Bi2GeTe4, two-dimensional crystal, uniaxial strain of +1% in the sheet plane, transverse to the shortest primitive vector, no Poisson relaxation by HSE06@PBE (remark: doubtful) => VBM depth below vacuum 4.88 eV
Bi3SbSe6, sheet by DFT-HSE06 (remark: doubtful) => VBM depth below vacuum 6.13 eV
AsSbSeTe2, two-dimensional crystal by DFT-PBEsol (remark: doubtful) => VBM depth below vacuum 4.85 eV
MoO3, two-dimensional crystal, strained +1% along both in-plane axes by DFT-PBE => VBM depth below vacuum 8.55 eV
InS, two-dimensional crystal, uniaxial strain εyy = +0.75%, y in-plane and ⊥ shortest lattice vector by DFT (LDA) => VBM depth below vacuum 6.58 eV
HfSe2, two-dimensional crystal by HSE06@PBE => VBM depth below vacuum 5.80 eV
S2W, two-dimensional crystal, strained +2% along both in-plane axes by DFT-r2SCAN => VBM depth below vacuum 5.76 eV
LiScCl4, sheet by DFT-r2SCAN => VBM depth below vacuum 8.27 eV
GeO, two-dimensional crystal by rev-vdW-DF2 (remark: doubtful: it relaxed to a cell whose proportions differ from the given one's by over 8%) => VBM depth below vacuum 5.89 eV
PPbTe3, two-dimensional crystal by DFT (LDA) => VBM depth below vacuum 5.29 eV
Bi2Te2Se, sheet by PBE+D4 => VBM depth below vacuum 5.38 eV
BiInSe2Te, two-dimensional crystal, strained -1% along both in-plane axes by revPBE+D3 (remark: doubtful: the k-points may have missed a band edge, or a crossing of bands) => VBM depth below vacuum 5.61 eV
MoSe2, two-dimensional crystal, strained +1% along both in-plane axes by DFT (LDA) => VBM depth below vacuum 5.62 eV
Cl4F2Zr3, two-dimensional crystal by DFT-r2SCAN => VBM depth below vacuum 4.20 eV
ordered MoS0.5Se1.5, two-dimensional crystal, uniaxially strained by +3.2% along a shortest lattice vector, transverse dimensions unchanged by DFT-PBE (remark: doubtful) => VBM depth below vacuum 5.34 eV
ordered Hf0.5Zr0.5Se2, two-dimensional crystal by DFT (LDA) => VBM depth below vacuum 5.69 eV